rhombohedral perovskite lanthanum aluminium oxide, H in an interstitial position next to H in an interstitial position (H_i–H_i), net charge +2 e by r²SCAN (remark: such values missed their lab check, which had only other elements) → La 3d binding-energy shift from the defect-free crystal in the initial-state approximation (average of 2 atoms 2.2 Å from the defect center) 0.11 eV, Al 2p binding-energy shift from the defect-free crystal in the initial-state approximation (average of 2 atoms 2.7 Å from the defect center) 0.46 eV, Al 2p binding-energy shift from the defect-free crystal in the initial-state approximation (average of 2 atoms 2.8 Å from the defect center) 0.48 eV
hexagonal La2O3 (P-3m1), Al on La's site next to N on O's site, charge -1, on the O site with 4 La at 2.37 to 2.45 Å by r²SCAN (remark: such values missed their lab check, which had only other elements) → defect-induced change in the 3d binding energy of one lanthanum atom 2.7 Å from the center of the defect (initial-state model, relative to the perfect crystal) -0.26 eV, La 3d binding-energy shift from the defect-free crystal in the initial-state approximation (average of 2 atoms 3.1 Å from the defect center) -0.20 eV, La 3d binding-energy shift from the defect-free crystal in the initial-state approximation (average of 2 atoms 3.8 Å from the defect center) -0.10 eV, defect-induced change in the 3d binding energy of one lanthanum atom 3.9 Å from the center of the defect (initial-state model, relative to the perfect crystal) 0.04 eV, La 3d binding-energy shift from the defect-free crystal in the initial-state approximation (average of 2 atoms 5.7 Å from the defect center) -0.40 eV